First-principles data

an N dangling bond (backed by two Si) near the interface of SiO2 on Si3N4 (model 2), 2.9 Å into the amorphous Si3N4 from interface 2 by HSE06 (remark: one site in one model; this method missed its lab check) => E(0/-1) − E_V, with E_V of amorphous Si₃N₄ 1.08 eV